Calculated properties

crystal & space group & system & theory & remark & result \\
\hline
Al & Fm-3m & Ti on Al's site & RPBE on r2SCAN geometries & not checked against measurements & Ti defect formation energy (reference: elemental bulk Ti) -0.97 eV \\
F-for-O substitution in amorphous Ga-Zn oxide with 5 Ga to every 1 Zn & - & at an O position whose bonds measured 1.90 and 1.92 Å to Ga and 2.01 and 2.12 Å to Zn before the defect was created & HISS & a learned potential made the glass; not checked against measurements; one site in one model; includes a lasting rearrangement of the glass & Fermi level, counted upwards from the conduction band minimum, at which the ion takes two electrons and parts into a neutral O vacancy and a distant ion (charge +1) -0.01 eV \\